First-principles data

monoclinic Zn2InGa6 (space group C2/m)
functional: r²SCAN
free-carrier plasma frequency: 7.58 eV
v_F,rms: 11.0 ×10⁵ m/s
ρ_0 × λ: 10.1 ×10⁻¹⁶ Ω m²
minimum plasma frequency: 5.99 eV
largest intraband plasma frequency: 8.72 eV
resistivity–mean free path product along the best axis: 8.24 ×10⁻¹⁶ Ω m²

tetragonal Ge5AsTe4 (space group I4/mmm)
functional: r²SCAN+rVV10
free-carrier plasma frequency: 4.74 eV
v_F,rms: 7.23 ×10⁵ m/s
ρ_0 × λ: 17.5 ×10⁻¹⁶ Ω m²
minimum plasma frequency: 2.26 eV
largest intraband plasma frequency: 5.58 eV
resistivity–mean free path product along the best axis: 12.8 ×10⁻¹⁶ Ω m²

orthorhombic MgRhP (space group Pnma)
functional: r²SCAN
free-carrier plasma frequency: 3.84 eV
v_F,rms: 4.73 ×10⁵ m/s
ρ_0 × λ: 17.2 ×10⁻¹⁶ Ω m²
minimum plasma frequency: 2.92 eV
largest intraband plasma frequency: 4.61 eV
resistivity–mean free path product along the best axis: 11.7 ×10⁻¹⁶ Ω m²

Ti2SiSb3 (space group P-4m2)
functional: r²SCAN
free-carrier plasma frequency: 2.86 eV
v_F,rms: 4.16 ×10⁵ m/s
ρ_0 × λ: 26.0 ×10⁻¹⁶ Ω m²
minimum plasma frequency: 1.44 eV
largest intraband plasma frequency: 3.36 eV
resistivity–mean free path product along the best axis: 19.0 ×10⁻¹⁶ Ω m²

tetragonal Mg2Co (space group I4/mcm)
functional: r²SCAN
free-carrier plasma frequency: 4.79 eV
v_F,rms: 5.96 ×10⁵ m/s
ρ_0 × λ: 16.8 ×10⁻¹⁶ Ω m²
minimum plasma frequency: 4.73 eV
largest intraband plasma frequency: 4.92 eV
resistivity–mean free path product along the best axis: 14.7 ×10⁻¹⁶ Ω m²

monoclinic SrMg3Cu (space group P21/m)
functional: r²SCAN
free-carrier plasma frequency: 4.28 eV
v_F,rms: 5.83 ×10⁵ m/s
ρ_0 × λ: 17.3 ×10⁻¹⁶ Ω m²
minimum plasma frequency: 3.90 eV
largest intraband plasma frequency: 4.88 eV
resistivity–mean free path product along the best axis: 14.1 ×10⁻¹⁶ Ω m²

orthorhombic ScHfB4 (space group Immm)
functional: r²SCAN
free-carrier plasma frequency: 5.33 eV
v_F,rms: 7.62 ×10⁵ m/s
ρ_0 × λ: 13.5 ×10⁻¹⁶ Ω m²
minimum plasma frequency: 5.08 eV
largest intraband plasma frequency: 5.51 eV
resistivity–mean free path product along the best axis: 12.9 ×10⁻¹⁶ Ω m²

monoclinic Ni6Cu5In (space group P2/m)
functional: r²SCAN
free-carrier plasma frequency: 4.42 eV
v_F,rms: 3.65 ×10⁵ m/s
ρ_0 × λ: 10.3 ×10⁻¹⁶ Ω m²
minimum plasma frequency: 3.90 eV
largest intraband plasma frequency: 4.88 eV
resistivity–mean free path product along the best axis: 9.03 ×10⁻¹⁶ Ω m²

tetragonal Zr3Ru (space group P4/mmm)
functional: r²SCAN
free-carrier plasma frequency: 4.77 eV
v_F,rms: 4.52 ×10⁵ m/s
ρ_0 × λ: 10.3 ×10⁻¹⁶ Ω m²
minimum plasma frequency: 3.87 eV
largest intraband plasma frequency: 5.16 eV
resistivity–mean free path product along the best axis: 8.77 ×10⁻¹⁶ Ω m²

monoclinic ZrTi2Pd4As4 (space group Pm)
functional: r²SCAN
free-carrier plasma frequency: 1.11 eV
v_F,rms: 2.20 ×10⁵ m/s
ρ_0 × λ: 94.9 ×10⁻¹⁶ Ω m²
minimum plasma frequency: 0.91 eV
largest intraband plasma frequency: 1.30 eV
resistivity–mean free path product along the best axis: 74.3 ×10⁻¹⁶ Ω m²

monoclinic In2GaSn2 (space group C2/m)
functional: r²SCAN
free-carrier plasma frequency: 8.59 eV
v_F,rms: 12.3 ×10⁵ m/s
ρ_0 × λ: 8.60 ×10⁻¹⁶ Ω m²
minimum plasma frequency: 7.89 eV
largest intraband plasma frequency: 9.62 eV
resistivity–mean free path product along the best axis: 7.08 ×10⁻¹⁶ Ω m²

Ca3Ag2AuIn3 (space group P-62m)
functional: r²SCAN
free-carrier plasma frequency: 4.38 eV
v_F,rms: 5.77 ×10⁵ m/s
ρ_0 × λ: 16.4 ×10⁻¹⁶ Ω m²
minimum plasma frequency: 3.94 eV
largest intraband plasma frequency: 5.15 eV
resistivity–mean free path product along the best axis: 12.5 ×10⁻¹⁶ Ω m²

tetragonal Hf2Pt (space group I4/mmm)
functional: r²SCAN
free-carrier plasma frequency: 5.32 eV
v_F,rms: 6.73 ×10⁵ m/s
ρ_0 × λ: 11.9 ×10⁻¹⁶ Ω m²
minimum plasma frequency: 5.22 eV
largest intraband plasma frequency: 5.37 eV
resistivity–mean free path product along the best axis: 11.7 ×10⁻¹⁶ Ω m²

hexagonal PrCuPb (space group P63/mmc)
functional: r²SCAN
free-carrier plasma frequency: 2.58 eV
v_F,rms: 5.15 ×10⁵ m/s
ρ_0 × λ: 41.5 ×10⁻¹⁶ Ω m²
minimum plasma frequency: 1.79 eV
largest intraband plasma frequency: 2.89 eV
resistivity–mean free path product along the best axis: 35.2 ×10⁻¹⁶ Ω m²

monoclinic CaLa3Ir (space group P21)
functional: r²SCAN
free-carrier plasma frequency: 1.53 eV
v_F,rms: 1.88 ×10⁵ m/s
ρ_0 × λ: 42.7 ×10⁻¹⁶ Ω m²
minimum plasma frequency: 1.29 eV
largest intraband plasma frequency: 1.73 eV
resistivity–mean free path product along the best axis: 35.5 ×10⁻¹⁶ Ω m²

CaMgPt (space group P-62m)
functional: r²SCAN
free-carrier plasma frequency: 4.24 eV
v_F,rms: 6.75 ×10⁵ m/s
ρ_0 × λ: 19.5 ×10⁻¹⁶ Ω m²
minimum plasma frequency: 3.96 eV
largest intraband plasma frequency: 4.37 eV
resistivity–mean free path product along the best axis: 18.5 ×10⁻¹⁶ Ω m²